{"formula": "Se6 Sr1 Y5", "sg": "C2/m", "xc": "r2SCAN+rVV10", "reflectivity (450 nm) [%]": 7, "reflectivity (550 nm) [%]": 44, "reflectivity (633 nm) [%]": 72, "reflectivity (650 nm) [%]": 75}
{"formula": "Cs2 F6 Nb1", "sg": "Cmcm", "xc": "r2SCAN", "μ_0M_s [T]": 0.067}
{"formula": "Ni1 Th1", "sg": "Pnma", "xc": "r2SCAN", "free-carrier plasma frequency [eV]": 2.74, "root-mean-square Fermi velocity [×10⁵ m/s]": 2.81, "product of electrical resistivity ρ and carrier mean free path λ [×10⁻¹⁶ Ω m²]": 20.3, "ω_p,min [eV]": 2.38, "largest principal plasma frequency [eV]": 2.94, "resistivity scaling figure of merit ρλ for the best axis [×10⁻¹⁶ Ω m²]": 17.6}
{"formula": "La3CF5", "sg": "C2/c", "xc": "r2SCAN shifted to the HSE06 gap", "long-wavelength index of refraction": 2.06, "high-frequency relative permittivity": 4.25, "index of refraction at 589 nm": 2.18, "birefringence in the long-wavelength limit": 0.067, "optical birefringence at 589 nm": 0.079, "Abbe number V_d": 10}
{"formula": "Tl3Zn2F7", "sg": "I4/mmm", "xc": "r2SCAN", "Zn–F nearest-neighbor distance [Å]": 1.99, "Tl–F nearest-neighbor distance [Å]": 2.91}
{"formula": "Ca1 Ce2 Rb2 Se6", "sg": "C2/m", "xc": "r2SCAN+rVV10", "abs(C_Q) for Ca [MHz]": 0.960, "Ca NQR frequency ν_NQR (highest line) [MHz]": 0.204, "EFG tensor eigenvalue V_zz for Ce [×10²¹ V/m²]": 5.13, "quadrupole asymmetry parameter for cerium": 0.07}
{"formula": "Nb6 O13", "sg": "C2/m", "xc": "r2SCAN", "interband contribution to ε_2 at 3 eV": 1.6, "interband contribution to ε_2 at 5 eV": 4.2}
{"formula": "Hf2 Mn1 Pt1", "sg": "P4/mmm", "xc": "r2SCAN", "interband contribution to ε_2 at 3 eV": 19, "interband contribution to ε_2 at 5 eV": 9.8}
{"formula": "Ca1 Cs3 F9 Sr2", "sg": "P-3m1", "xc": "HSE06", "computed E_g [eV]": 8.66}
{"formula": "Li2Eu5O8", "sg": "C2/m", "xc": "r2SCAN", "number of electrons in occupied 5d states per Eu atom": 1.2, "occupied Eu 5d band center relative to the Fermi level [eV]": -3.48, "number of electrons in occupied 4f states per Eu atom": 6.4, "occupied Eu 4f band center relative to the Fermi level [eV]": -1.14, "number of electrons in occupied 2p states per O atom": 4.9, "occupied O 2p band center relative to the Fermi level [eV]": -2.96}
{"formula": "La3 Pt6 Zn2", "sg": "Im-3m", "xc": "r2SCAN", "mean atomic volume [Å³ per atom]": 20.7}
{"formula": "Sm2H4S", "sg": "R-3m", "xc": "r2SCAN", "ab-plane effective electron mass [mₑ]": 0.57, "conduction-band effective mass along c [mₑ]": 0.43}